Compound	Space group	Theory	Remark	Maximum zone-centre vibrational frequency of the computational cell [cm^-1]
Si4 Sn1	C2/m, #12	GFN1-xTB (tight binding)	-	483.8
As3 Sn1	Pmm2, #25	PET-MAD-S 1.6 (machine-learned potential)	-	215.4
Ag2 Al2 Mg1 Sr1	C2/m, #12	PET-MAD-S 1.6 (machine-learned potential)	-	290.4
BeZn3SeS3	Pmm2	DFT-PBEsol	-	529.3
Ca4 Mg1 S2 Te3	Imm2, #44	SevenNet-l3i5+D3(BJ) (machine-learned potential)	-	274.8
Al3 Cu2	P3̄m1, #164	EAM (force field)	-	301.5
Cd2Zn4S2TeSe3	C2	DFT-PBEsol	-	287.5
Ag1 C2 K1	P4/mmm, #123	DFT-r2SCAN	-	2014
Au1 Cd1 Ga1 Te3	P1, #1	DFT-PBEsol	doubtful: it relaxed to a cell whose proportions differ from the given one's by over 8%	211.8
Ag2 Br6 Ca1 Pb1	R3, #146	DFT-r2SCAN	-	178.9
BeF2	I-42d	optPBE-vdW	-	778.9
RbO	Cmce	DFT-r2SCAN	-	830.6